Simulation summary

an isolated pair of neutral Li and Ne atoms, lowest electronic state found, relative to the separate atoms by scalar-relativistic CCSD(T) (remark: not checked against measurements) => pair potential V(r) at r = 0.05 Å 6307.8 eV, pair potential V(r) at r = 0.07 Å 4059.8 eV, pair potential V(r) at r = 0.1 Å 2458.1 eV, pair potential V(r) at r = 0.125 Å 1746.5 eV, pair potential V(r) at r = 0.15 Å 1291.0 eV, pair potential V(r) at r = 0.2 Å 761.2 eV
tetragonal TiAl₃ [I4/mmm] by RPBE on rescaled r2SCAN geometries => enthalpy of formation -0.39 eV/atom [lab value: TiAl3 (DO22, I4/mmm): formation enthalpy -146.4 kJ/mol, or -0.3793 eV/atom (298 K)]